| Compound | Space group | Functional | Result | lab value |
|---|---|---|---|---|
| BaAgZn | No. 194 | r2SCAN | states at the Fermi level per eV per atom of its element (Ba 5d) 1.05; states at the Fermi level per eV per atom of its element (Ag 4d) 0.035; states at the Fermi level per eV per atom of its element (Zn 3d) 0.005 | - |
| Ru2FeSi | No. 123 | r2SCAN | mean Bader basin volume (Ru) 15.6 Å³; mean Bader basin volume (Fe) 10.1 Å³; mean Bader basin volume (Si) 9.6 Å³ | - |
| CdCl2-type CoCl2 | No. 166 | r2SCAN+U+rVV10 | largest spin moment within a sphere 2.67 μB | ordered moment = 3.1 μB (rhombohedral, for Co, neutron diffraction) |
| NaLiTcF6 | No. 163 | r2SCAN | quadrupole coupling size (Li) 0.028 MHz; highest NQR line (Li) 0.014 MHz; field gradient Vzz (Tc) 2.18 ×10²¹ V/m²; field gradient's asymmetry (Tc) 0.00; quadrupole coupling size (Tc) 6.81 MHz; highest NQR line (Tc) 1.13 MHz | - |
| Cs3HgCd2F9 | No. 164 | r2SCAN shifted to the HSE06 gap | onset of direct absorption at 1 per μm 5.57 eV; computed onset above band gap 1.48 eV; onset of direct absorption at 10 per μm 6.05 eV; direct absorption at 589 nm 0.00 per μm; efficiency of an ideal solar cell 0.5 μm thick by direct absorption 0.0 % | - |
| CaPdCuZn | No. 160 | r2SCAN | mean Bader basin volume (Ca) 15.1 Å³; mean Bader basin volume (Pd) 25.6 Å³; mean Bader basin volume (Cu) 19.4 Å³; mean Bader basin volume (Zn) 17.8 Å³ | - |
| LiC4PN4F2 | Pbcm | r2SCAN shifted to the HSE06 gap | refractive index at 589 nm (along a) 1.53; refractive index at 589 nm (along b) 1.60; refractive index at 589 nm (along c) 1.54 | - |
| C10H5ClO3 | No. 2 | r2SCAN+rVV10 | elastic constant (C45) -0.4 GPa; elastic constant (C46) -0.1 GPa; elastic constant (C56) 1.8 GPa | - |
| La3Ni3Si | C2/m | r2SCAN | states at the Fermi level per eV per atom of its element (La 5d) 0.91; states at the Fermi level per eV per atom of its element (La 4f) 0.092; states at the Fermi level per eV per atom of its element (Ni 3d) 0.42; states at the Fermi level per eV per atom of its element (Si 3p) 0.43 | - |
| TiTaAlC | No. 186 | r2SCAN | elastic constant (C11) 363 GPa; elastic constant (C12) 86.6 GPa; elastic constant (C13) 100 GPa; elastic constant (C33) 306 GPa; elastic constant (C44) 143 GPa | - |
| Tl2CuInF6 | No. 225 | r2SCAN | mean electron mass 0.79 electron masses | - |
| TmTe3 | Cmcm | r2SCAN+rVV10 | elastic constant (C44) 14.4 GPa; elastic constant (C55) 53.9 GPa; elastic constant (C66) 15.6 GPa | - |